| crystal | space group | system | theory | remark | result |
|---|---|---|---|---|---|
| α-carbon tetrafluoride | #15 | pressure: 2 GPa | GLLB-SC | - | calculated smallest valence-to-conduction band gap at the same k-point 16.15 eV |
| monoclinic AsNS2F6 | #12 | pressure: 8 GPa | rev-vdW-DF2 | - | atomic volume 12.4 Å³ per atom |
| tetragonal ordered Sc0.8Ga0.2N | #119 | at the lattice parameters of In4GaN5 | DFT-r2SCAN | - | calculated smallest valence-to-conduction band gap at the same k-point 2.667 eV |
| orthorhombic PbTaNO2 | #74 | - | DFT-HSE06 | - | mass density 10.84 g/cm³; average nearest-neighbor distance ⟨dNN⟩ 2.182 Å; a-axis length 5.767 Å; b-axis lattice constant 7.981 Å; c 5.781 Å; average Pb-site bond length (12 nearest neighbors) 2.865 Å |
| trigonal ordered Al0.25Ga0.75P | #156 | - | DFT-HSE06 | - | calculated bandgap 2.19 eV |
| orthorhombic SrTiNiAs2 | #22 | - | DFT-r2SCAN | - | mass density 5.571 g/cm³; average nearest-neighbor distance ⟨dNN⟩ 2.608 Å; a-axis length 5.593 Å; b-axis lattice constant 12.82 Å; c 17.17 Å |
| orthorhombic CoCu3Ni3 | #44 | - | DFT-HSE06 | - | calculated bandgap 0.00 eV |
| monoclinic PdSiS4 | #10 | - | RPA@r²SCAN | doubtful: it includes the strain energy of another functional's geometry | formation energy from the elements -0.57 eV/atom |